Simulation summary

Calculations on Ga2TeS (P-6m2) (ordered P3m1 structure with 0% unlike-atom pairs) with B3PW91 (remark: doubtful: it includes the strain energy of another functional's geometry) yield an energy relative to the P-3m1 order with 0% unlike pairs of -0.159 meV/atom.